First-principles data

Ta$_{4}$C$_{2}$SbAs (space group P$\bar{6}$m2, #187) by DFT-PBEsol => softest optical mode frequency at q = 0 (negative if unstable) 72.19 cm-1